{"compound": "Si(100)-2×1 surface saturated with H–Si–Si–OH dimers, all oriented the same way within a row", "system": "surface Si atom (bonded to O and 2 Si, and to C of the adsorbate; 1.4 Å below the adsorbate-free surface's top heavy atom) beside reacted C2H2 (inserted into a surface Si-Si bond), surface coverage 0.85 nm⁻²", "method": "PBEsol ΔSCF on r²SCAN+rVV10 geometries", "remark": "the surface is metastable, as it has a lower form; other products may be lower", "Si 2p3/2 core ionization energy (relative to the vacuum level of the surface with no adsorbate, calibrated using one experimental peak) [eV]": 104.70, "Si 2p3/2 binding energy shift relative to the substrate peak [eV]": 0.99}